Computed values

- InSb (space group F-43m) doped with 4.5×10²⁰ cm⁻³ Sc occupying 3.12% of the In sublattice, periodically repeated neutral impurity, at the pure host's r2SCAN+rVV10 lattice constants, SOC not included: LAK on r2SCAN geometries (remark: not checked against measurements) centre of the Sc d level in the conduction band measured from the top of the valence band 1.53 eV, bottom of the Sc d level in the conduction band, measured from the valence band maximum 1.35 eV, upper edge of the Sc d level in the conduction band relative to the VBM 1.89 eV, occupancy of the Sc d level in the conduction band 0.0 %, Sc contribution to the Sc d-derived level in the conduction band 49 %